Simulation summary

- tetragonal lithium nitride hydride (I41/a, no. 88), (001) facet, film thickness 12.3 Å: DFT (PBEsol) ionization energy 2.46 eV
- CdSnS3 (R-3), (11-20) surface, 6.6 Å film: DFT (PBE) ionization energy 6.31 eV
- trigonal Al1 In1 P2 (P3m1, no. 156), (11-20) facet, film thickness 18.0 Å: DFT-LDA ionization energy 5.41 eV
- trigonal As1 Ga3 Sb2 (P3m1, no. 156), (11-20) facet, film thickness 4.2 Å: DFT (PBE) ionization energy 4.91 eV